Calculated properties

Q: What does r2SCAN + SOC give for electron carriers in Bi2O5Te (Aem2, orthorhombic)?
A: The thermopower at 900 K for a doping level of 1e+18 cm⁻³ is -611 μV K⁻¹, the thermopower at 900 K for a doping level of 1e+19 cm⁻³ is -413 μV K⁻¹, the thermopower at 900 K for a doping level of 1e+20 cm⁻³ is -216 μV K⁻¹ and the thermopower at 900 K for a doping level of 1e+21 cm⁻³ is -33 μV K⁻¹.

Q: What does HSE06 + SOC give for p-type transport in Al6C3N2 (R-3m, rhombohedral)?
A: The thermopower at 900 K for a doping level of 1e+18 cm⁻³ is -179 μV K⁻¹, the thermopower at 900 K for a doping level of 1e+19 cm⁻³ is -144 μV K⁻¹, the thermopower at 900 K for a doping level of 1e+20 cm⁻³ is 176 μV K⁻¹ and the thermopower at 900 K for a doping level of 1e+21 cm⁻³ is 131 μV K⁻¹.

Q: What does r2SCAN + SOC give for p-type transport in CuSrP (P6_3/mmc, hexagonal) (remark: The undoped crystal's own electrons and holes change the coefficient by 10 μV/K or more up to 10²⁰ per cm³ at 300 K, up to 10²⁰ at 600 K and up to 10²⁰ at 900 K, and the second set's often at heavier doping and lower temperature too. Those values hang on the overlap, and on giving electrons and holes the same relaxation time. r2SCAN can close a real gap. HSE06 gives these bands a gap of 0.35 eV)?
A: The thermopower at 900 K for a doping level of 1e+18 cm⁻³ is 17 μV K⁻¹, the thermopower at 900 K for a doping level of 1e+19 cm⁻³ is 20 μV K⁻¹, the thermopower at 900 K for a doping level of 1e+20 cm⁻³ is 47 μV K⁻¹ and the thermopower at 900 K for a doping level of 1e+21 cm⁻³ is 68 μV K⁻¹.

Q: What does r2SCAN + SOC give for electron carriers in scheelite-type ReNaO4?
A: The thermopower at 900 K for a doping level of 1e+18 cm⁻³ is -773 μV K⁻¹, the thermopower at 900 K for a doping level of 1e+19 cm⁻³ is -575 μV K⁻¹, the thermopower at 900 K for a doping level of 1e+20 cm⁻³ is -377 μV K⁻¹ and the thermopower at 900 K for a doping level of 1e+21 cm⁻³ is -184 μV K⁻¹.

Q: What does r2SCAN + SOC give for p-type transport in SmTlS2 (R-3m, rhombohedral)?
A: The thermopower at 900 K for a doping level of 1e+18 cm⁻³ is 520 μV K⁻¹, the thermopower at 900 K for a doping level of 1e+19 cm⁻³ is 324 μV K⁻¹ and the thermopower at 900 K for a doping level of 1e+20 cm⁻³ is 150 μV K⁻¹.

Task: estimate the r2SCAN + SOC result for electron carriers in TiCaGeO5 (C2/c, monoclinic).
Answer: thermopower at 900 K for a doping level of 1e+18 cm⁻³ -747 μV K⁻¹, thermopower at 900 K for a doping level of 1e+19 cm⁻³ -549 μV K⁻¹, thermopower at 900 K for a doping level of 1e+20 cm⁻³ -355 μV K⁻¹ and thermopower at 900 K for a doping level of 1e+21 cm⁻³ -188 μV K⁻¹

Q: What does r2SCAN + SOC give for p-type transport in ordered CuAlSe1.5S0.5 (C2, monoclinic)?
A: The thermopower at 900 K for a doping level of 1e+18 cm⁻³ is 759 μV K⁻¹, the thermopower at 900 K for a doping level of 1e+19 cm⁻³ is 561 μV K⁻¹, the thermopower at 900 K for a doping level of 1e+20 cm⁻³ is 367 μV K⁻¹ and the thermopower at 900 K for a doping level of 1e+21 cm⁻³ is 198 μV K⁻¹.

Task: estimate the r2SCAN + SOC result for electron carriers in BaAsF7 (P-1, triclinic).
Answer: thermopower at 900 K for a doping level of 1e+18 cm⁻³ -637 μV K⁻¹, thermopower at 900 K for a doping level of 1e+19 cm⁻³ -439 μV K⁻¹, thermopower at 900 K for a doping level of 1e+20 cm⁻³ -246 μV K⁻¹ and thermopower at 900 K for a doping level of 1e+21 cm⁻³ -80 μV K⁻¹

Q: What does r2SCAN + SOC give for electron carriers in Al2InN3 (Cmc2_1, orthorhombic)?
A: The thermopower at 900 K for a doping level of 1e+18 cm⁻³ is -474 μV K⁻¹, the thermopower at 900 K for a doping level of 1e+19 cm⁻³ is -280 μV K⁻¹ and the thermopower at 900 K for a doping level of 1e+20 cm⁻³ is -114 μV K⁻¹.

Q: What does HSE06 + SOC give for electron carriers in Na2SO4-III?
A: The thermopower at 900 K for a doping level of 1e+18 cm⁻³ is -553 μV K⁻¹, the thermopower at 900 K for a doping level of 1e+19 cm⁻³ is -356 μV K⁻¹ and the thermopower at 900 K for a doping level of 1e+20 cm⁻³ is -171 μV K⁻¹.

Q: What does r2SCAN + SOC give for p-type transport in IrScF6 (R-3, rhombohedral) (remark: The holes are so heavy that they may hop rather than move in bands, which the calculation assumes)?
A: The thermopower at 900 K for a doping level of 1e+18 cm⁻³ is 839 μV K⁻¹, the thermopower at 900 K for a doping level of 1e+19 cm⁻³ is 640 μV K⁻¹, the thermopower at 900 K for a doping level of 1e+20 cm⁻³ is 442 μV K⁻¹ and the thermopower at 900 K for a doping level of 1e+21 cm⁻³ is 241 μV K⁻¹.

Q: What does r2SCAN + SOC give for p-type transport in ZrInAgS4 (Imma, orthorhombic) (remark: The undoped crystal's own electrons and holes change the coefficient by 10 μV/K or more up to 10¹⁸ per cm³ at 900 K, and the second set's often at heavier doping and lower temperature too. Those values hang on the gap, and on giving electrons and holes the same relaxation time. r2SCAN usually makes a gap too narrow. HSE06 gives these bands a gap of 1.45 eV)?
A: The thermopower at 900 K for a doping level of 1e+18 cm⁻³ is 341 μV K⁻¹, the thermopower at 900 K for a doping level of 1e+19 cm⁻³ is 565 μV K⁻¹, the thermopower at 900 K for a doping level of 1e+20 cm⁻³ is 376 μV K⁻¹ and the thermopower at 900 K for a doping level of 1e+21 cm⁻³ is 184 μV K⁻¹.

Q: What does HSE06 + SOC give for electron carriers in TiO5S (C2/c, monoclinic)?
A: The thermopower at 900 K for a doping level of 1e+18 cm⁻³ is -805 μV K⁻¹, the thermopower at 900 K for a doping level of 1e+19 cm⁻³ is -607 μV K⁻¹, the thermopower at 900 K for a doping level of 1e+20 cm⁻³ is -409 μV K⁻¹ and the thermopower at 900 K for a doping level of 1e+21 cm⁻³ is -214 μV K⁻¹.

Task: estimate the HSE06 + SOC result for electrons in Cd3Te2Se (Cc).
Answer: thermopower at 900 K for a doping level of 1e+18 cm⁻³ -352 μV K⁻¹ and thermopower at 900 K for a doping level of 1e+19 cm⁻³ -171 μV K⁻¹

Q: What does r2SCAN + SOC give for p-type transport in SnAuMgLi (F-43m, cubic) (remark: The undoped crystal's own electrons and holes change the coefficient by 10 μV/K or more up to 10²⁰ per cm³ at 300 K, up to 10²¹ at 600 K and up to 10²¹ at 900 K, and the second set's often at heavier doping and lower temperature too. Those values, of which some even have their sign reversed, hang on the overlap, and on giving electrons and holes the same relaxation time. r2SCAN can close a real gap. HSE06 gives these bands no gap)?
A: The thermopower at 900 K for a doping level of 1e+18 cm⁻³ is -2 μV K⁻¹, the thermopower at 900 K for a doping level of 1e+19 cm⁻³ is -2 μV K⁻¹, the thermopower at 900 K for a doping level of 1e+20 cm⁻³ is -2 μV K⁻¹ and the thermopower at 900 K for a doping level of 1e+21 cm⁻³ is 6 μV K⁻¹.

Q: What does r2SCAN + SOC give for electron carriers in RbLuS2O8 (P2/c, monoclinic)?
A: The thermopower at 900 K for a doping level of 1e+18 cm⁻³ is -622 μV K⁻¹, the thermopower at 900 K for a doping level of 1e+19 cm⁻³ is -426 μV K⁻¹, the thermopower at 900 K for a doping level of 1e+20 cm⁻³ is -242 μV K⁻¹ and the thermopower at 900 K for a doping level of 1e+21 cm⁻³ is -123 μV K⁻¹.

Task: estimate the r2SCAN + SOC result for electron carriers in MoSrBa2O6 (C2/m, monoclinic).
Answer: thermopower at 900 K for a doping level of 1e+18 cm⁻³ -733 μV K⁻¹, thermopower at 900 K for a doping level of 1e+19 cm⁻³ -535 μV K⁻¹, thermopower at 900 K for a doping level of 1e+20 cm⁻³ -339 μV K⁻¹ and thermopower at 900 K for a doping level of 1e+21 cm⁻³ -153 μV K⁻¹

Task: estimate the HSE06 + SOC result for p-type transport in ordered Hf0.5Zr0.5GeO4 (I-4m2, tetragonal).
Answer: thermopower at 900 K for a doping level of 1e+18 cm⁻³ 859 μV K⁻¹, thermopower at 900 K for a doping level of 1e+19 cm⁻³ 660 μV K⁻¹, thermopower at 900 K for a doping level of 1e+20 cm⁻³ 462 μV K⁻¹ and thermopower at 900 K for a doping level of 1e+21 cm⁻³ 266 μV K⁻¹

Q: What does HSE06 + SOC give for electrons in BaCa2MgSi2O8 (P-3m1)?
A: The thermopower at 900 K for a doping level of 1e+18 cm⁻³ is -534 μV K⁻¹, the thermopower at 900 K for a doping level of 1e+19 cm⁻³ is -338 μV K⁻¹ and the thermopower at 900 K for a doping level of 1e+20 cm⁻³ is -161 μV K⁻¹.

Q: What does r2SCAN + SOC give for electron carriers in DyKS2 (R-3m, rhombohedral)?
A: The thermopower at 900 K for a doping level of 1e+18 cm⁻³ is -681 μV K⁻¹, the thermopower at 900 K for a doping level of 1e+19 cm⁻³ is -483 μV K⁻¹, the thermopower at 900 K for a doping level of 1e+20 cm⁻³ is -288 μV K⁻¹ and the thermopower at 900 K for a doping level of 1e+21 cm⁻³ is -119 μV K⁻¹.

Q: What does r2SCAN + SOC give for electron carriers in InCl3 (C2/m, monoclinic)?
A: The thermopower at 900 K for a doping level of 1e+18 cm⁻³ is -600 μV K⁻¹, the thermopower at 900 K for a doping level of 1e+19 cm⁻³ is -404 μV K⁻¹, the thermopower at 900 K for a doping level of 1e+20 cm⁻³ is -224 μV K⁻¹ and the thermopower at 900 K for a doping level of 1e+21 cm⁻³ is -107 μV K⁻¹.

Task: estimate the r2SCAN + SOC result for electron carriers in Y2Te4O11 (C2/c, monoclinic).
Answer: thermopower at 900 K for a doping level of 1e+18 cm⁻³ -784 μV K⁻¹, thermopower at 900 K for a doping level of 1e+19 cm⁻³ -585 μV K⁻¹, thermopower at 900 K for a doping level of 1e+20 cm⁻³ -387 μV K⁻¹ and thermopower at 900 K for a doping level of 1e+21 cm⁻³ -190 μV K⁻¹

Q: What does r2SCAN + SOC give for electron carriers in double perovskite TaAlSr2O6?
A: The thermopower at 900 K for a doping level of 1e+18 cm⁻³ is -734 μV K⁻¹, the thermopower at 900 K for a doping level of 1e+19 cm⁻³ is -536 μV K⁻¹, the thermopower at 900 K for a doping level of 1e+20 cm⁻³ is -341 μV K⁻¹ and the thermopower at 900 K for a doping level of 1e+21 cm⁻³ is -168 μV K⁻¹.

Q: What does r2SCAN + SOC give for holes in SrTa2O6 (C2/m)?
A: The thermopower at 900 K for a doping level of 1e+18 cm⁻³ is 855 μV K⁻¹, the thermopower at 900 K for a doping level of 1e+19 cm⁻³ is 656 μV K⁻¹, the thermopower at 900 K for a doping level of 1e+20 cm⁻³ is 458 μV K⁻¹ and the thermopower at 900 K for a doping level of 1e+21 cm⁻³ is 263 μV K⁻¹.

Task: estimate the r2SCAN + SOC result for electrons in ZnBe2Se3 (Cc).
Answer: thermopower at 900 K for a doping level of 1e+18 cm⁻³ -613 μV K⁻¹, thermopower at 900 K for a doping level of 1e+19 cm⁻³ -416 μV K⁻¹, thermopower at 900 K for a doping level of 1e+20 cm⁻³ -231 μV K⁻¹ and thermopower at 900 K for a doping level of 1e+21 cm⁻³ -84 μV K⁻¹

Q: What does HSE06 + SOC give for electron carriers in GaBa2HP4O14 (P-1, triclinic)?
A: The thermopower at 900 K for a doping level of 1e+18 cm⁻³ is -545 μV K⁻¹, the thermopower at 900 K for a doping level of 1e+19 cm⁻³ is -348 μV K⁻¹ and the thermopower at 900 K for a doping level of 1e+20 cm⁻³ is -164 μV K⁻¹.

Q: What does r2SCAN + SOC give for p-type transport in LaLiO2 (P2_1/c, monoclinic)?
A: The thermopower at 900 K for a doping level of 1e+18 cm⁻³ is 799 μV K⁻¹, the thermopower at 900 K for a doping level of 1e+19 cm⁻³ is 601 μV K⁻¹, the thermopower at 900 K for a doping level of 1e+20 cm⁻³ is 403 μV K⁻¹ and the thermopower at 900 K for a doping level of 1e+21 cm⁻³ is 212 μV K⁻¹.

Task: estimate the r2SCAN + SOC result for electron carriers in ScAuBaSe3 (P2_1/m, monoclinic) (remark: The undoped crystal's own electrons and holes change the coefficient by 10 μV/K or more up to 10¹⁹ per cm³ at 600 K and up to 10¹⁹ at 900 K, and the second set's often at heavier doping and lower temperature too. Those values hang on the gap, and on giving electrons and holes the same relaxation time. r2SCAN usually makes a gap too narrow. HSE06 gives these bands a gap of 0.87 eV).
Answer: thermopower at 900 K for a doping level of 1e+18 cm⁻³ -86 μV K⁻¹, thermopower at 900 K for a doping level of 1e+19 cm⁻³ -196 μV K⁻¹, thermopower at 900 K for a doping level of 1e+20 cm⁻³ -191 μV K⁻¹ and thermopower at 900 K for a doping level of 1e+21 cm⁻³ -55 μV K⁻¹

Task: estimate the r2SCAN + SOC result for electron carriers in SnS2 (Fd-3m, cubic).
Answer: thermopower at 900 K for a doping level of 1e+18 cm⁻³ -631 μV K⁻¹, thermopower at 900 K for a doping level of 1e+19 cm⁻³ -434 μV K⁻¹, thermopower at 900 K for a doping level of 1e+20 cm⁻³ -241 μV K⁻¹ and thermopower at 900 K for a doping level of 1e+21 cm⁻³ -86 μV K⁻¹

Q: What does r2SCAN + SOC give for electron carriers in HfZnSr2S5 (Cmc2_1, orthorhombic)?
A: The thermopower at 900 K for a doping level of 1e+18 cm⁻³ is -615 μV K⁻¹, the thermopower at 900 K for a doping level of 1e+19 cm⁻³ is -417 μV K⁻¹, the thermopower at 900 K for a doping level of 1e+20 cm⁻³ is -222 μV K⁻¹ and the thermopower at 900 K for a doping level of 1e+21 cm⁻³ is -56 μV K⁻¹.

Q: What does HSE06 + SOC give for p-type transport in Ga2SrS4 (Cccm, orthorhombic)?
A: The thermopower at 900 K for a doping level of 1e+18 cm⁻³ is 743 μV K⁻¹, the thermopower at 900 K for a doping level of 1e+19 cm⁻³ is 545 μV K⁻¹, the thermopower at 900 K for a doping level of 1e+20 cm⁻³ is 347 μV K⁻¹ and the thermopower at 900 K for a doping level of 1e+21 cm⁻³ is 154 μV K⁻¹.

Task: estimate the HSE06 + SOC result for electron carriers in PdSrSi (P2_13, cubic).
Answer: thermopower at 900 K for a doping level of 1e+18 cm⁻³ 25 μV K⁻¹, thermopower at 900 K for a doping level of 1e+19 cm⁻³ 25 μV K⁻¹, thermopower at 900 K for a doping level of 1e+20 cm⁻³ 25 μV K⁻¹ and thermopower at 900 K for a doping level of 1e+21 cm⁻³ 23 μV K⁻¹